When Li2FeCr3O8 [No. 12] is calculated with r²SCAN (remark: the magnetic order is undecided), the net magnetic moment is 0.43 μB/atom.
We ran r²SCAN on K2Au3Te3 [R32] and found that its net magnetic moment is 0.00 μB/atom.